Relaxed structures from a DFT study of the reaction O-SiH3* + OH → O-SiH2(OH)* + H (ligand's substitution by a radical; following O-H* + SiH3(NiPr2) → O-SiH3* + HNiPr2; the grafted Si is bonded to one O of the surface) on α-cristobalite SiO2(101) with 4.9 single silanols per nm²

They can include metastable forms, forms that only their symmetry keeps from distorting, and reference structures, such as a clean host or a free molecule. Many lattices were held, and may come from another functional. Learned potentials proposed many of the starting structures, and made any amorphous part.

A slab (18 H, 65 O and 33 Si atoms), relaxed in r2SCAN+rVV10 with the first 40 atoms held:
116
Lattice="12.8567 0 0 -2.0524 12.6918 0 0 0 22.5" pbc="T T F"
H 7.08 2.814 6
H 3.353 5.987 6
H -0.375 9.16 6
H 8.755 12.333 6
H 1.73 0.184 6.474
H 10.859 3.357 6.474
H 7.132 6.53 6.474
H 3.405 9.703 6.474
O 5.86 1.102 7.332
O 2.133 4.275 7.332
O 11.262 7.448 7.332
O 7.535 10.621 7.332
Si 6.589 2.542 7.355
Si 2.862 5.715 7.355
Si -0.866 8.888 7.355
Si 8.264 12.061 7.355
Si 2.254 0.295 7.843
O 9.267 0.518 7.774
Si 11.383 3.467 7.843
O 5.539 3.691 7.774
Si 7.656 6.64 7.843
O 1.812 6.864 7.774
Si 3.929 9.813 7.843
O 10.941 10.037 7.774
O 0 2.816 7.898
O 9.129 5.989 7.898
O 5.402 9.162 7.898
O 1.675 12.335 7.898
Si 5.232 0.017 8.345
O 2.383 1.84 8.29
Si 1.505 3.19 8.345
O 11.512 5.013 8.29
Si 10.634 6.363 8.345
O 7.785 8.186 8.29
Si 6.907 9.536 8.345
O 4.058 11.358 8.29
O 7.806 2.577 8.414
O 4.078 5.75 8.414
O 0.351 8.923 8.414
O 9.481 12.096 8.414
Si 5.383 4.897 8.843
Si 10.773 11.237 8.847
Si 9.104 1.719 8.85
O 10.41 2.672 8.865
O 6.682 5.852 8.864
Si 1.65 8.066 8.857
O 2.953 9.021 8.866
O -0.773 12.186 8.87
O 1.551 3.793 9.844
O 10.69 7.018 9.816
O 6.944 10.191 9.816
O 5.227 0.614 9.853
O 8.885 1.15 10.343
O 5.22 4.321 10.343
O 10.511 10.645 10.325
O 1.464 7.495 10.359
O 9.313 5.275 11.191
O 5.478 8.524 11.197
Si 4.643 0.378 11.342
O 0.154 2.089 11.281
Si 0.916 3.514 11.299
Si 10.045 6.718 11.257
Si 6.286 9.927 11.259
O 1.78 11.669 11.375
O -0.114 4.71 11.641
O 8.98 7.874 11.614
O 5.28 11.13 11.625
O 3.646 1.6 11.721
Si 5.76 4.571 11.848
Si 11.049 10.782 11.841
Si 9.441 1.321 11.855
Si 1.96 7.669 11.894
O -0.334 10.129 11.932
O 10.905 0.661 11.978
O 7.219 3.932 12.088
O 3.445 7.068 12.093
O 5.87 6.136 12.218
O 9.594 2.88 12.263
Si 8.775 4.266 12.345
Si 4.983 7.482 12.34
O 2.048 9.225 12.328
O -1.65 12.328 12.286
O 5.834 0.405 12.431
Si 12.429 1.026 12.369
O 2.082 3.548 12.429
O 11.211 6.742 12.377
O 7.455 9.895 12.375
Si 1.153 10.569 12.385
Si 8.752 9.009 12.749
O 8.417 0.567 12.844
Si 3.466 2.801 12.785
O 4.712 3.821 12.823
Si -0.344 5.86 12.759
O 0.94 6.84 12.842
O 10.042 9.984 12.826
Si 5.111 12.24 12.799
O 12.573 1.679 13.843
O 8.987 4.979 13.798
O 5.166 8.169 13.805
O 1.155 11.175 13.88
H 6.071 8.201 14.149
H 9.888 4.933 14.153
O -0.718 5.164 14.185
O 8.393 8.295 14.167
O 4.972 11.545 14.25
O 3.35 2.23 14.322
H 8.707 7.391 14.292
H 4.762 10.605 14.279
H -0.328 4.301 14.371
H 0.281 1.161 14.457
H 4.129 2.39 14.862
H 2.331 1.017 14.951
O 1.681 0.311 15.162
H -0.976 10.588 15.167
Si 0.208 11.469 15.184
H 1.061 11.253 16.368

A slab (18 H, 65 O and 33 Si atoms), relaxed in r2SCAN+rVV10 with the first 40 atoms held:
116
Lattice="12.8567 0 0 -2.0524 12.6918 0 0 0 22.5" pbc="T T F"
H 7.08 2.814 6
H 3.353 5.987 6
H -0.375 9.16 6
H 8.755 12.333 6
H 1.73 0.184 6.474
H 10.859 3.357 6.474
H 7.132 6.53 6.474
H 3.405 9.703 6.474
O 5.86 1.102 7.332
O 2.133 4.275 7.332
O 11.262 7.448 7.332
O 7.535 10.621 7.332
Si 6.589 2.542 7.355
Si 2.862 5.715 7.355
Si -0.866 8.888 7.355
Si 8.264 12.061 7.355
Si 2.254 0.295 7.843
O 9.267 0.518 7.774
Si 11.383 3.467 7.843
O 5.539 3.691 7.774
Si 7.656 6.64 7.843
O 1.812 6.864 7.774
Si 3.929 9.813 7.843
O 10.941 10.037 7.774
O 0 2.816 7.898
O 9.129 5.989 7.898
O 5.402 9.162 7.898
O 1.675 12.335 7.898
Si 5.232 0.017 8.345
O 2.383 1.84 8.29
Si 1.505 3.19 8.345
O 11.512 5.013 8.29
Si 10.634 6.363 8.345
O 7.785 8.186 8.29
Si 6.907 9.536 8.345
O 4.058 11.358 8.29
O 7.806 2.577 8.414
O 4.078 5.75 8.414
O 0.351 8.923 8.414
O 9.481 12.096 8.414
Si 9.11 1.722 8.848
Si 1.648 8.064 8.846
O 10.409 2.679 8.862
Si 5.38 4.893 8.851
O 6.679 5.851 8.865
O 2.953 9.018 8.87
Si 10.776 11.238 8.851
O -0.771 12.187 8.868
O 1.548 3.84 9.819
O 10.685 7.023 9.813
O 6.893 10.168 9.834
O 5.251 0.608 9.852
O 8.947 1.149 10.344
O 1.426 7.457 10.328
O 10.539 10.667 10.344
O 5.201 4.316 10.351
O 0.176 2.102 11.218
O 9.208 5.356 11.184
Si 10.009 6.761 11.247
Si 4.64 0.393 11.33
Si 0.898 3.55 11.261
O 5.462 8.553 11.324
Si 6.272 9.963 11.31
O 1.774 11.681 11.369
O -0.165 4.717 11.606
O 8.994 7.963 11.589
O 3.629 1.618 11.65
O 5.289 11.18 11.697
Si 9.46 1.395 11.862
Si 5.708 4.533 11.875
Si 1.925 7.625 11.854
Si 11.069 10.827 11.865
O 3.404 7.008 12.045
O -0.32 10.167 11.988
O 10.925 0.759 12.097
O 7.18 3.919 12.108
O 9.601 2.968 12.208
O 5.822 6.105 12.242
Si 8.726 4.316 12.336
O 2.055 9.185 12.259
O -1.628 12.38 12.284
Si 12.477 1.088 12.363
O 2.061 3.606 12.384
O 11.167 6.742 12.376
Si 4.923 7.438 12.363
O 7.468 9.949 12.396
Si 1.197 10.555 12.37
O 5.796 0.421 12.455
Si -0.389 5.853 12.74
O 8.402 0.678 12.828
Si 3.392 2.77 12.764
O 4.665 3.764 12.843
O 0.9 6.832 12.822
Si 8.767 9.064 12.759
Si 5.118 12.326 12.849
O 10.052 10.046 12.851
O -0.157 1.799 13.815
O 8.946 5.019 13.792
O 4.975 8.029 13.891
O 1.33 11.073 13.902
H 9.845 4.96 14.149
H 0.74 1.738 14.177
O 3.03 2.121 14.214
O -0.75 5.143 14.161
O 8.428 8.317 14.162
H -0.403 4.255 14.309
H 8.714 7.399 14.256
H 5.852 8.221 14.253
O 5.085 11.759 14.343
H 3.666 1.519 14.612
H 3.728 9.09 14.743
H 4.443 11.089 14.653
O 3.366 9.867 15.211
Si 1.77 10.232 15.249
H 0.961 8.998 15.338
H 1.579 11.143 16.388

A slab (18 H, 65 O and 33 Si atoms), relaxed in r2SCAN+rVV10 with the first 40 atoms held:
116
Lattice="12.8567 0 0 -2.0524 12.6918 0 0 0 22.5" pbc="T T F"
H 7.08 2.814 6
H 3.353 5.987 6
H -0.375 9.16 6
H 8.755 12.333 6
H 1.73 0.184 6.474
H 10.859 3.357 6.474
H 7.132 6.53 6.474
H 3.405 9.703 6.474
O 5.86 1.102 7.332
O 2.133 4.275 7.332
O 11.262 7.448 7.332
O 7.535 10.621 7.332
Si 6.589 2.542 7.355
Si 2.862 5.715 7.355
Si -0.866 8.888 7.355
Si 8.264 12.061 7.355
Si 2.254 0.295 7.843
O 9.267 0.518 7.774
Si 11.383 3.467 7.843
O 5.539 3.691 7.774
Si 7.656 6.64 7.843
O 1.812 6.864 7.774
Si 3.929 9.813 7.843
O 10.941 10.037 7.774
O 0 2.816 7.898
O 9.129 5.989 7.898
O 5.402 9.162 7.898
O 1.675 12.335 7.898
Si 5.232 0.017 8.345
O 2.383 1.84 8.29
Si 1.505 3.19 8.345
O 11.512 5.013 8.29
Si 10.634 6.363 8.345
O 7.785 8.186 8.29
Si 6.907 9.536 8.345
O 4.058 11.358 8.29
O 7.806 2.577 8.414
O 4.078 5.75 8.414
O 0.351 8.923 8.414
O 9.481 12.096 8.414
Si 9.104 1.719 8.847
Si 10.774 11.236 8.838
O 10.408 2.673 8.865
Si 5.38 4.894 8.851
O 6.681 5.851 8.865
Si 1.649 8.066 8.853
O 2.955 9.02 8.867
O -0.774 12.187 8.869
O 5.263 0.626 9.844
O 1.555 3.812 9.834
O 10.658 7.013 9.824
O 6.954 10.178 9.823
O 8.902 1.13 10.335
O 10.528 10.609 10.305
O 5.204 4.327 10.353
O 1.444 7.508 10.357
Si 4.654 0.388 11.319
O 0.101 2.19 11.292
Si 0.927 3.577 11.299
O 9.286 5.351 11.296
Si 10.055 6.774 11.3
O 5.538 8.519 11.272
Si 6.333 9.929 11.284
O 1.814 11.665 11.321
O -0.069 4.799 11.633
O 5.307 11.129 11.63
O 3.652 1.599 11.678
O 9.046 7.979 11.68
Si 9.473 1.337 11.836
Si -1.741 10.834 11.787
Si 5.741 4.526 11.87
Si 1.989 7.68 11.873
O -0.288 10.144 11.915
O 10.93 0.665 11.989
O 3.466 7.05 12.008
O 7.212 3.891 12.056
O -1.564 12.402 12.108
O 9.613 2.9 12.206
Si 12.465 1.05 12.329
O 5.854 6.087 12.276
O 2.109 9.238 12.307
Si 1.208 10.578 12.35
O 5.833 0.383 12.434
O 2.097 3.57 12.416
Si 8.751 4.261 12.374
O 11.252 6.802 12.385
Si 4.993 7.446 12.361
O 7.509 9.956 12.394
O 8.446 0.584 12.839
Si 3.437 2.753 12.8
O 4.712 3.747 12.84
Si -0.308 5.923 12.774
Si 8.84 9.129 12.806
Si 5.137 12.261 12.773
O 0.981 6.898 12.866
O 10.114 10.141 12.859
O -0.2 1.588 13.845
O 1.213 11.217 13.833
O 8.879 4.848 13.879
O 5.202 8.037 13.861
H 4.917 8.94 14.043
H 9.771 5 14.219
O -0.677 5.23 14.198
O 4.981 11.512 14.213
O 3.182 2.12 14.272
O 8.715 8.542 14.307
H 0.243 0.961 14.439
H -0.205 4.428 14.445
H 7.969 7.962 14.492
H 3.943 1.752 14.729
H -1.8 11.181 14.766
H 5.609 11.759 14.896
O -1.147 11.831 15.055
Si 0.404 11.313 15.247
H 0.403 9.978 15.883
H 1.069 12.338 16.068

A slab (19 H, 65 O and 33 Si atoms, net moment 1 μB), relaxed in r2SCAN+rVV10 with the first 40 atoms held:
117
Lattice="12.8567 0 0 -2.0524 12.6918 0 0 0 27.5" pbc="T T F"
H 7.08 2.814 6
H 3.353 5.987 6
H -0.375 9.16 6
H 8.755 12.333 6
H 1.73 0.184 6.474
H 10.859 3.357 6.474
H 7.132 6.53 6.474
H 3.405 9.703 6.474
O 5.86 1.102 7.332
O 2.133 4.275 7.332
O 11.262 7.448 7.332
O 7.535 10.621 7.332
Si 6.589 2.542 7.355
Si 2.862 5.715 7.355
Si -0.866 8.888 7.355
Si 8.264 12.061 7.355
Si 2.254 0.294 7.843
O 9.266 0.518 7.774
Si 11.383 3.467 7.843
O 5.539 3.691 7.774
Si 7.656 6.64 7.843
O 1.812 6.864 7.774
Si 3.929 9.813 7.843
O 10.942 10.037 7.774
O 0 2.816 7.898
O 9.129 5.989 7.898
O 5.402 9.162 7.898
O 1.675 12.335 7.898
Si 5.232 0.017 8.345
O 2.383 1.84 8.29
Si 1.505 3.19 8.345
O 11.512 5.013 8.29
Si 10.634 6.363 8.345
O 7.785 8.186 8.29
Si 6.907 9.536 8.345
O 4.058 11.358 8.29
O 7.806 2.577 8.414
O 4.078 5.75 8.414
O 0.351 8.923 8.414
O 9.48 12.096 8.414
Si 10.774 11.237 8.848
Si 9.11 1.72 8.852
O 10.41 2.678 8.865
Si 5.378 4.893 8.855
O 6.681 5.848 8.865
Si 1.65 8.065 8.855
O 2.952 9.022 8.866
O -0.772 12.185 8.869
O 5.229 0.625 9.842
O 1.543 3.831 9.823
O 10.677 7.011 9.819
O 6.928 10.183 9.823
O 10.508 10.657 10.33
O 8.945 1.147 10.354
O 5.195 4.327 10.358
O 1.463 7.487 10.354
O 0.174 2.103 11.237
O 9.248 5.307 11.206
O 5.493 8.499 11.226
Si 4.614 0.405 11.317
Si 0.902 3.55 11.272
Si 10.017 6.733 11.258
Si 6.282 9.912 11.272
O 1.781 11.677 11.365
O -0.158 4.722 11.616
O 8.978 7.917 11.604
O 3.611 1.616 11.674
O 5.262 11.106 11.651
Si 11.058 10.807 11.842
Si 9.459 1.352 11.879
Si 5.697 4.532 11.886
Si 1.945 7.665 11.891
O -0.332 10.143 11.923
O 10.932 0.743 12.109
O 7.174 3.917 12.102
O 3.429 7.071 12.11
O 9.558 2.914 12.276
O 5.82 6.097 12.273
O 2.044 9.223 12.311
O -1.63 12.358 12.264
O 5.825 0.448 12.393
Si 12.488 1.071 12.373
O 2.062 3.609 12.396
Si 8.719 4.29 12.359
O 11.178 6.746 12.384
Si 4.968 7.466 12.368
O 7.453 9.92 12.387
Si 1.158 10.571 12.371
Si -0.371 5.864 12.748
O 8.421 0.557 12.828
Si 3.383 2.764 12.804
O 0.913 6.844 12.829
Si 8.76 9.04 12.752
O 10.044 10.023 12.832
Si 5.088 12.272 12.758
O 4.665 3.753 12.854
O -0.136 1.747 13.837
O 8.931 5.004 13.812
O 5.164 8.174 13.825
O 1.134 11.161 13.863
H 0.772 1.723 14.174
O 3.031 2.125 14.246
H 9.829 4.947 14.171
O -0.734 5.166 14.175
H 6.064 8.142 14.182
O 8.41 8.318 14.169
O 4.821 11.633 14.236
H 8.724 7.412 14.286
H 4.914 10.678 14.336
H -0.336 4.307 14.361
H 6.831 2.371 14.498
H 3.673 1.531 14.69
H 3.413 12.684 15.15
O 4.55 0.16 15.434
Si 1.563 11.497 15.394
H 2.309 10.347 15.946
H 0.343 11.823 16.15

A slab (18 H, 65 O and 33 Si atoms), relaxed in r2SCAN+rVV10 with the first 40 atoms held:
116
Lattice="12.8567 0 0 -2.0524 12.6918 0 0 0 27.5" pbc="T T F"
H 7.08 2.814 6
H 3.353 5.987 6
H -0.375 9.16 6
H 8.755 12.333 6
H 1.73 0.184 6.474
H 10.859 3.357 6.474
H 7.132 6.53 6.474
H 3.405 9.703 6.474
O 5.86 1.102 7.332
O 2.133 4.275 7.332
O 11.262 7.448 7.332
O 7.535 10.621 7.332
Si 6.589 2.542 7.355
Si 2.862 5.715 7.355
Si -0.866 8.888 7.355
Si 8.264 12.061 7.355
Si 2.254 0.295 7.843
O 9.267 0.518 7.773
Si 11.383 3.467 7.843
O 5.539 3.691 7.773
Si 7.656 6.64 7.843
O 1.812 6.864 7.773
Si 3.929 9.813 7.843
O 10.941 10.037 7.773
O 0 2.816 7.898
O 9.129 5.989 7.898
O 5.402 9.162 7.898
O 1.675 12.335 7.898
Si 5.232 0.017 8.345
O 2.383 1.84 8.29
Si 1.505 3.19 8.345
O 11.512 5.013 8.29
Si 10.634 6.363 8.345
O 7.785 8.186 8.29
Si 6.907 9.536 8.345
O 4.058 11.358 8.29
O 7.806 2.577 8.414
O 4.078 5.75 8.414
O 0.351 8.923 8.414
O 9.481 12.096 8.414
Si 10.773 11.237 8.847
Si 9.109 1.72 8.852
O 10.409 2.677 8.865
Si 5.379 4.893 8.854
O 6.681 5.849 8.864
Si 1.651 8.065 8.855
O 2.953 9.022 8.867
O -0.772 12.184 8.869
O 5.232 0.625 9.843
O 1.542 3.828 9.825
O 10.678 7.013 9.818
O 6.928 10.183 9.824
O 10.498 10.657 10.327
O 8.94 1.145 10.353
O 5.2 4.323 10.356
O 1.463 7.488 10.354
O 0.171 2.102 11.243
O 9.245 5.308 11.2
O 5.494 8.503 11.23
Si 4.618 0.406 11.318
Si 0.902 3.548 11.276
Si 10.015 6.733 11.255
Si 6.286 9.914 11.274
O 1.787 11.678 11.365
O -0.154 4.723 11.619
O 8.976 7.916 11.604
O 3.613 1.616 11.673
O 5.269 11.111 11.654
Si 11.057 10.804 11.836
Si 9.457 1.354 11.877
Si 5.7 4.532 11.884
Si 1.946 7.669 11.891
O -0.331 10.141 11.898
O 10.928 0.737 12.106
O 7.175 3.917 12.109
O 3.429 7.075 12.112
O 9.563 2.916 12.267
O 5.82 6.098 12.268
O 2.042 9.226 12.312
O -1.63 12.354 12.262
O 5.825 0.45 12.398
Si 12.484 1.065 12.373
O 2.061 3.604 12.401
Si 8.722 4.29 12.355
O 11.175 6.745 12.382
Si 4.97 7.466 12.369
O 7.457 9.923 12.389
Si 1.152 10.572 12.363
Si -0.372 5.867 12.748
O 8.418 0.567 12.833
Si 3.386 2.763 12.805
O 4.664 3.756 12.85
O 0.911 6.849 12.83
Si 8.762 9.039 12.752
O 10.05 10.017 12.833
Si 5.089 12.277 12.759
O -0.146 1.736 13.841
O 8.942 5.004 13.806
O 5.172 8.168 13.829
O 1.106 11.162 13.853
H 0.759 1.705 14.185
O 3.043 2.124 14.249
H 9.843 4.948 14.159
O -0.742 5.174 14.175
H 6.07 8.119 14.188
O 8.41 8.317 14.168
O 4.815 11.635 14.237
H 8.736 7.417 14.294
H -0.326 4.329 14.38
H 4.972 10.691 14.353
H 3.689 1.532 14.689
H 3.41 12.613 15.144
O 4.553 0.131 15.424
Si 1.508 11.512 15.388
H 2.179 10.338 15.984
H 0.286 11.912 16.106

A slab (18 H, 65 O and 33 Si atoms), relaxed in r2SCAN+rVV10 with the first 40 atoms held:
116
Lattice="12.8567 0 0 -2.0524 12.6918 0 0 0 27.5" pbc="T T F"
H 7.08 2.814 6
H 3.353 5.987 6
H -0.375 9.16 6
H 8.755 12.333 6
H 1.73 0.184 6.474
H 10.859 3.357 6.474
H 7.132 6.53 6.474
H 3.405 9.703 6.474
O 5.86 1.102 7.332
O 2.133 4.275 7.332
O 11.262 7.448 7.332
O 7.535 10.621 7.332
Si 6.589 2.542 7.355
Si 2.862 5.715 7.355
Si -0.866 8.888 7.355
Si 8.264 12.061 7.355
Si 2.254 0.295 7.843
O 9.267 0.518 7.773
Si 11.383 3.467 7.843
O 5.539 3.691 7.773
Si 7.656 6.64 7.843
O 1.812 6.864 7.773
Si 3.929 9.813 7.843
O 10.941 10.037 7.773
O 0 2.816 7.898
O 9.129 5.989 7.898
O 5.402 9.162 7.898
O 1.675 12.335 7.898
Si 5.232 0.017 8.345
O 2.383 1.84 8.29
Si 1.505 3.19 8.345
O 11.512 5.013 8.29
Si 10.634 6.363 8.345
O 7.785 8.186 8.29
Si 6.907 9.536 8.345
O 4.058 11.358 8.29
O 7.806 2.577 8.414
O 4.078 5.75 8.414
O 0.351 8.923 8.414
O 9.481 12.096 8.414
Si 5.383 4.897 8.844
Si 10.773 11.237 8.847
Si 9.104 1.718 8.851
O 10.409 2.671 8.865
O 6.682 5.852 8.864
Si 1.65 8.066 8.856
O 2.954 9.021 8.866
O -0.773 12.186 8.87
O 1.551 3.793 9.844
O 10.689 7.017 9.816
O 6.944 10.188 9.817
O 5.226 0.614 9.853
O 8.883 1.148 10.342
O 5.22 4.321 10.344
O 10.509 10.644 10.324
O 1.463 7.494 10.358
O 9.313 5.27 11.192
O 5.478 8.518 11.196
Si 4.643 0.376 11.341
O 0.154 2.087 11.282
Si 0.916 3.511 11.299
Si 10.044 6.714 11.257
Si 6.285 9.921 11.26
O 1.778 11.667 11.37
O -0.115 4.708 11.642
O 8.977 7.868 11.616
O 5.278 11.123 11.626
O 3.645 1.595 11.725
Si 5.759 4.568 11.849
Si 11.047 10.779 11.84
Si 9.439 1.317 11.854
Si 1.957 7.669 11.893
O -0.336 10.126 11.928
O 10.903 0.657 11.975
O 7.218 3.931 12.09
O 3.442 7.065 12.093
O 5.867 6.132 12.222
O 9.592 2.874 12.264
Si 8.775 4.261 12.347
Si 4.98 7.479 12.34
O 2.046 9.224 12.327
O -1.651 12.325 12.286
O 5.834 0.4 12.431
Si 12.426 1.023 12.367
O 2.082 3.545 12.43
O 11.209 6.738 12.379
O 7.452 9.888 12.377
Si 1.151 10.568 12.381
O 8.416 0.561 12.844
Si 3.465 2.798 12.788
O 4.711 3.817 12.824
Si -0.344 5.858 12.76
O 0.938 6.84 12.842
Si 8.751 9.005 12.75
O 10.04 9.98 12.824
Si 5.11 12.234 12.8
O 12.569 1.676 13.842
O 8.988 4.975 13.799
O 5.162 8.168 13.805
O 1.152 11.177 13.874
H 9.889 4.929 14.154
O -0.717 5.162 14.186
H 6.066 8.197 14.151
O 8.396 8.292 14.17
O 3.347 2.231 14.326
H 8.709 7.387 14.294
H 4.762 10.599 14.279
O 4.97 11.539 14.25
H -0.327 4.299 14.372
H 0.278 1.159 14.455
H 4.127 2.388 14.866
H 2.327 1.017 14.952
O 1.677 0.311 15.161
H -0.981 10.588 15.157
Si 0.204 11.469 15.178
H 1.055 11.248 16.363

A slab (18 H, 65 O and 33 Si atoms), relaxed in r2SCAN+rVV10 with the first 40 atoms held:
116
Lattice="12.8567 0 0 -2.0524 12.6918 0 0 0 27.5" pbc="T T F"
H 7.08 2.814 6
H 3.353 5.987 6
H -0.375 9.16 6
H 8.755 12.333 6
H 1.73 0.184 6.474
H 10.859 3.357 6.474
H 7.132 6.53 6.474
H 3.405 9.703 6.474
O 5.86 1.102 7.332
O 2.133 4.275 7.332
O 11.262 7.448 7.332
O 7.535 10.621 7.332
Si 6.589 2.542 7.355
Si 2.862 5.715 7.355
Si -0.866 8.888 7.355
Si 8.264 12.061 7.355
Si 2.254 0.295 7.843
O 9.267 0.518 7.773
Si 11.383 3.467 7.843
O 5.539 3.691 7.773
Si 7.656 6.64 7.843
O 1.812 6.864 7.773
Si 3.929 9.813 7.843
O 10.941 10.037 7.773
O 0 2.816 7.898
O 9.129 5.989 7.898
O 5.402 9.162 7.898
O 1.675 12.335 7.898
Si 5.232 0.017 8.345
O 2.383 1.84 8.29
Si 1.505 3.19 8.345
O 11.512 5.013 8.29
Si 10.634 6.363 8.345
O 7.785 8.186 8.29
Si 6.907 9.536 8.345
O 4.058 11.358 8.29
O 7.806 2.577 8.414
O 4.078 5.75 8.414
O 0.351 8.923 8.414
O 9.481 12.096 8.414
Si 9.11 1.722 8.848
Si 1.648 8.064 8.846
O 10.409 2.679 8.862
Si 5.379 4.893 8.851
O 6.679 5.851 8.865
O 2.953 9.018 8.871
Si 10.776 11.238 8.851
O -0.771 12.187 8.868
O 1.547 3.838 9.82
O 10.686 7.022 9.814
O 6.894 10.167 9.835
O 5.251 0.608 9.851
O 8.946 1.149 10.345
O 1.425 7.456 10.327
O 10.537 10.665 10.342
O 5.199 4.315 10.35
O 0.18 2.099 11.222
O 9.212 5.349 11.182
Si 10.01 6.756 11.247
Si 4.64 0.391 11.33
Si 0.9 3.548 11.263
O 5.464 8.548 11.321
Si 6.273 9.957 11.31
O 1.775 11.679 11.365
O -0.163 4.713 11.61
O 8.993 7.955 11.591
O 3.63 1.614 11.652
O 5.289 11.173 11.7
Si 9.461 1.391 11.863
Si 5.708 4.529 11.874
Si 1.926 7.623 11.853
Si 11.068 10.822 11.862
O 3.404 7.004 12.044
O -0.319 10.162 11.98
O 10.926 0.756 12.095
O 7.181 3.916 12.104
O 9.601 2.963 12.215
O 5.822 6.101 12.243
Si 8.726 4.312 12.335
O 2.056 9.183 12.257
O -1.628 12.375 12.284
Si 12.478 1.083 12.365
O 2.064 3.605 12.386
O 11.168 6.738 12.378
Si 4.923 7.434 12.361
O 7.469 9.942 12.396
Si 1.196 10.552 12.365
O 5.798 0.417 12.453
Si -0.388 5.851 12.743
O 8.404 0.671 12.829
Si 3.394 2.767 12.766
O 4.668 3.76 12.844
O 0.9 6.831 12.822
Si 8.768 9.057 12.76
O 10.054 10.039 12.849
Si 5.118 12.321 12.85
O -0.157 1.79 13.819
O 8.942 5.02 13.79
O 4.973 8.028 13.888
O 1.325 11.071 13.897
H 0.739 1.73 14.181
O 3.032 2.118 14.216
H 9.839 4.959 14.152
O -0.747 5.144 14.165
O 8.432 8.312 14.164
H -0.399 4.257 14.316
H 8.713 7.393 14.256
H 5.848 8.22 14.252
O 5.081 11.756 14.345
H 3.667 1.515 14.614
H 3.722 9.088 14.739
H 4.438 11.087 14.653
O 3.36 9.865 15.207
Si 1.763 10.229 15.243
H 0.954 8.994 15.33
H 1.57 11.138 16.384

A slab (18 H, 65 O and 33 Si atoms), relaxed in r2SCAN+rVV10 with the first 40 atoms held:
116
Lattice="12.8567 0 0 -2.0524 12.6918 0 0 0 27.5" pbc="T T F"
H 7.08 2.814 6
H 3.353 5.987 6
H -0.375 9.16 6
H 8.755 12.333 6
H 1.73 0.184 6.474
H 10.859 3.357 6.474
H 7.132 6.53 6.474
H 3.405 9.703 6.474
O 5.86 1.102 7.332
O 2.133 4.275 7.332
O 11.262 7.448 7.332
O 7.535 10.621 7.332
Si 6.589 2.542 7.355
Si 2.862 5.715 7.355
Si -0.866 8.888 7.355
Si 8.264 12.061 7.355
Si 2.254 0.294 7.843
O 9.266 0.518 7.774
Si 11.383 3.467 7.843
O 5.539 3.691 7.774
Si 7.656 6.64 7.843
O 1.812 6.864 7.774
Si 3.929 9.813 7.843
O 10.942 10.037 7.774
O 0 2.816 7.898
O 9.129 5.989 7.898
O 5.402 9.162 7.898
O 1.675 12.335 7.898
Si 5.232 0.017 8.345
O 2.383 1.84 8.29
Si 1.505 3.19 8.345
O 11.512 5.013 8.29
Si 10.634 6.363 8.345
O 7.785 8.186 8.29
Si 6.907 9.536 8.345
O 4.058 11.358 8.29
O 7.806 2.577 8.414
O 4.078 5.75 8.414
O 0.351 8.923 8.414
O 9.48 12.096 8.414
Si 10.773 11.237 8.848
Si 9.109 1.72 8.853
O 10.409 2.677 8.865
Si 5.379 4.893 8.854
O 6.681 5.849 8.865
Si 1.651 8.065 8.855
O 2.954 9.022 8.867
O -0.772 12.184 8.87
O 5.233 0.624 9.843
O 1.541 3.829 9.825
O 10.678 7.012 9.819
O 6.929 10.184 9.823
O 10.502 10.659 10.33
O 8.942 1.146 10.355
O 5.197 4.325 10.357
O 1.463 7.489 10.354
O 0.168 2.102 11.24
O 9.243 5.309 11.201
O 5.494 8.501 11.226
Si 4.616 0.405 11.318
Si 0.899 3.549 11.274
Si 10.014 6.733 11.255
Si 6.285 9.913 11.272
O 1.781 11.679 11.362
O -0.157 4.724 11.617
O 8.975 7.917 11.602
O 3.613 1.617 11.673
O 5.266 11.109 11.65
Si 11.054 10.807 11.841
Si 9.454 1.355 11.88
Si 5.697 4.533 11.886
Si 1.944 7.669 11.891
O -0.334 10.145 11.913
O 10.925 0.741 12.115
O 7.172 3.918 12.111
O 3.428 7.077 12.113
O 9.558 2.918 12.271
O 5.817 6.098 12.272
O 2.04 9.228 12.312
O -1.635 12.357 12.267
O 5.821 0.443 12.401
Si 12.482 1.07 12.376
O 2.058 3.605 12.397
Si 8.718 4.293 12.356
O 11.174 6.745 12.382
Si 4.969 7.468 12.368
O 7.454 9.923 12.388
Si 1.153 10.575 12.367
Si -0.374 5.866 12.747
O 8.413 0.568 12.832
Si 3.382 2.763 12.803
O 0.909 6.849 12.828
Si 8.759 9.038 12.752
O 10.045 10.019 12.834
Si 5.088 12.272 12.76
O 4.66 3.756 12.851
O -0.142 1.746 13.84
O 8.936 5.009 13.807
O 5.169 8.177 13.825
O 1.122 11.17 13.857
H 0.766 1.719 14.179
O 3.034 2.124 14.246
H 9.836 4.953 14.162
O -0.741 5.171 14.175
H 6.068 8.14 14.182
O 8.406 8.313 14.167
O 4.828 11.627 14.238
H 8.721 7.408 14.286
H 4.931 10.673 14.335
H -0.337 4.318 14.37
H 3.678 1.532 14.688
H 3.422 12.659 15.149
O 4.561 0.149 15.429
Si 1.564 11.493 15.387
H 2.303 10.335 15.929
H 0.354 11.824 16.156
